Calculations on the etch step (*Si)SiH2F → *SiH + SiHF(g) (SiHF leaving) on Si(111) whose top-layer Si atoms each carry one H (1.15 nm² cell) with ωB97M-V//r2SCAN+rVV10 with a CCSD(T) cluster correction (remark: r2SCAN+rVV10 missed its lab check on desorption) yield a reaction energy including product desorption of 2.32 eV. Calculations on the step in which adsorbed C$_2$H$_5$ and adsorbed O react to give adsorbed CH$_3$CH and adsorbed OH on Cu(111) with optB88-vdW//rev-vdW-DF2 (remark: not checked against measurements) yield a ΔE$_{rxn}$ (species adsorbed separately) of 0.13 eV.